{"formula": "In2V3TiB2", "sg": "P3m1, trigonal", "xc": "HSE06", "D(E) averaged from about 0.2 eV below to about 0.2 eV above EF [states/eV per atom]": 0.240}